Computed values

With transition-state theory on rev-vdW-DF2//r2SCAN+rVV10, we obtain for the reaction Ru(EtCp)2 → RuC14H17* + H* (Ru(EtCp)2 = bis(ethylcyclopentadienyl)ruthenium) at a full inhibitor layer of aniline (bound by aniline → C6H6N* + H*; 1.4 per nm²) on amorphous SiO$_{2}$ dried to 1.4 free OH per nm², with strained Si atoms exposed (A = 1.45 nm², P = 10 Pa) (remark: not checked against measurements; one patch of a glass that a learned potential made; the slab has a lower form; with estimated vibrations) a Arrhenius activation energy of the reaction from the adsorbed state (250 °C) of 2.21 eV, a log10 of the rate constant of the reaction from the adsorbed state in s⁻¹ (250 °C) of -10.2, a log10 of the reverse rate constant in s⁻¹ (250 °C) of 4.2 and a log10 of the forward rate per site in s⁻¹, ignoring the reverse reaction (250 °C) of -17.2.

Calculations on the reaction [C6H5N]H* + Hf(OiPr)4 → [C6H5N]Hf(OiPr)3* + iPrOH (Hf(OiPr)4 = tetraisopropoxohafnium) at a full inhibitor layer of aniline (bound by aniline → C6H6N* + ½ H2; 2.7 per nm²) on bare tungsten(110) (A = 1.48 nm², P = 10 Pa) with transition-state theory on r2SCAN+rVV10 (remark: not checked against measurements; an unconfirmed saddle; with estimated vibrations) yield a Arrhenius activation energy of the reaction from the adsorbed state (250 °C) of 0.80 eV, a log10 of the prefactor of the reaction from the adsorbed state in s⁻¹ (250 °C) of 10.3, a log10 of the rate constant of the reaction from the adsorbed state in s⁻¹ (250 °C) of 2.6, a log10 of the reverse rate constant in s⁻¹ (250 °C) of 6.2 and a log10 of the reaction probability per collision (250 °C) of -5.2.

With transition-state theory on r2SCAN+rVV10, we obtain for the reaction [C4H9S]* + TiI4 → I* + [C4H9S]TiI3 at a full inhibitor layer of butanethiol (bound by BuSH → C4H9S* + ½ H2; 6.1 per nm²), less one molecule per cell, on bare copper(111) (A = 1.48 nm², P = 10 Pa) (remark: not checked against measurements; from a constrained structure, not a true saddle; the top may be a constrained point on the way into the layer; with estimated vibrations) a Arrhenius activation energy of the reaction from the adsorbed state (400 °C) of 1.55 eV, a log10 of the prefactor of the reaction from the adsorbed state in s⁻¹ (400 °C) of 13.1, a log10 of the rate constant of the reaction from the adsorbed state in s⁻¹ (400 °C) of 1.5, a log10 of the reverse rate constant in s⁻¹ (400 °C) of 1.9 and a log10 of the reaction probability per collision (400 °C) of -9.9.

Calculations on the reaction W(CO)6 → W(CO)5* + CO* at a full inhibitor layer of aniline (bound by aniline → C6H6N* + ½ H2; 4.5 per nm²) on pristine TiN(100) (A = 1.78 nm², P = 10 Pa) with transition-state theory on r2SCAN+rVV10 (remark: not checked against measurements; an unconfirmed saddle; its electronic state is in doubt; with estimated vibrations) yield a Arrhenius activation energy of the reaction from the adsorbed state (250 °C) of 2.32 eV, a log10 of the rate constant of the reaction from the adsorbed state in s⁻¹ (250 °C) of -11.5 and a log10 of the forward rate per site in s⁻¹, ignoring the reverse reaction (250 °C) of -21.9.

Calculations on the reaction Mo(NMe2)3* + H2 → MoH(NMe2)2* + HNMe2 on amorphous HfO$_{2}$ slab with a surface OH density of 6.7 nm⁻² after a single ligand exchange between Mo(NMe2)4 and O-H* giving O-Mo(NMe2)3* and Me2NH (A = 1.19 nm², P = 10 Pa) with transition-state theory on r2SCAN+rVV10 (remark: not checked against measurements; one patch of a glass that a learned potential made; the precursor's own reaction is doubtful) yield a Arrhenius activation energy of the reaction from the adsorbed state (250 °C) of 0.68 eV, a log10 of the prefactor of the reaction from the adsorbed state in s⁻¹ (250 °C) of 11.3, a log10 of the rate constant of the reaction from the adsorbed state in s⁻¹ (250 °C) of 4.7, a log10 of the reverse rate constant in s⁻¹ (250 °C) of 6.9, a Arrhenius activation energy of desorption of the gaseous product (250 °C) of 0.65 eV and a log10 of the prefactor of desorption of the gaseous product in s⁻¹ (250 °C) of 17.2.